| Crystal | Space group | System | Theory | Remark | Result |
|---|---|---|---|---|---|
| CaB4S7 | Pmn21 | at 600 K | DFT (r2SCAN) | - | frequency below which phonons contribute 50% of κ_L 207 cm-1; frequency below which phonons contribute 90% of κ_L 365 cm-1 |
| Ag3CuIn4Te8 | P-4 | - | r2SCAN+rVV10 | - | F_vib including zero-point energy at 50 K 18 meV per atom; F_vib including zero-point energy at 100 K 9 meV per atom; F_vib including zero-point energy at 200 K -22 meV per atom; F_vib including zero-point energy at 298 K -65 meV per atom; F_vib including zero-point energy at 600 K -240 meV per atom; F_vib including zero-point energy at 1000 K -533 meV per atom |
| Ca4GeS5 | I4 | - | DFT (r2SCAN) | - | highest electromechanical coupling k² in the thickness-shear mode 8.5 %; largest effective e_31 of a substrate-clamped film 1.43 C m⁻²; maximum harvesting FOM (e_31,f)²/(ε_0ε_r) 4.9 GPa |
| Cs2NaTiF6 | C2/m | - | r2SCAN+U | - | nearest-neighbour Ti–F distance 1.97 angstrom; nearest-neighbour Na–F distance 2.23 angstrom; nearest-neighbour Cs–F distance 3.10 angstrom |
| K2TeO3 | P-3 | - | DFT (r2SCAN) | - | max. phonon frequency 772 cm-1; frequency of the uppermost LO branch as q → 0 772 cm-1; arithmetic mean of the phonon frequencies 251 cm-1; Debye temperature θ_D from the average phonon frequency 482 K; widest gap in the phonon density of states 344 cm-1; ZPE 46.8 meV per atom |
| As2S5 | Fdd2 | - | r2SCAN+rVV10 | - | dν/dP of the highest-wavenumber mode 2.9 cm-1/GPa; mode gamma of the highest-energy phonon 0.05; lowest mode Grüneisen constant from 50 cm-1 upwards -0.3; K_0 9.5 GPa |
| orthorhombic La2TiO5 | - | temp. 300 K | DFT (r2SCAN) | - | frequency below which phonons contribute 50% of κ_L 54 cm-1; frequency below which phonons contribute 90% of κ_L 241 cm-1 |
| NaAu(IO3)4 | P1 | holes | r2SCAN + SOC | The holes are so heavy that they may hop rather than move in bands, which the calculation assumes | thermopower at 300 K for a doping level of 1e+18 cm⁻³ 726 μV/K; thermopower at 300 K for a doping level of 1e+19 cm⁻³ 528 μV/K; thermopower at 300 K for a doping level of 1e+20 cm⁻³ 330 μV/K; thermopower at 300 K for a doping level of 1e+21 cm⁻³ 135 μV/K |